First-principles data

With RPBE on rescaled rev-vdW-DF2 geometries, we obtain for O in place of one Co atom 2.1 Å below the Al/Co-terminated CoAl(110) surface (O relaxes off the site) (remark: the same calculation in rev-vdW-DF2 missed its lab check on pure metals; metastable, as the impurity lies over 1 eV lower away from the site) a substitutional formation energy (O from H2O(g) − H2(g), Co to ferromagnetic solid Co) of 1.81 eV and a seg. energy (ref. like site at depth 4.1 Å, negative favors this site) of -0.36 eV.
With rev-vdW-DF2, we obtain for Al in place of one Ti atom 4.2 Å below the Al-terminated γ-TiAl(110) surface (4-atom cell indexing) (remark: this method missed its lab check on pure metals) an Al-for-Ti substitution energy vs. solid aluminum and titanium of 0.11 eV.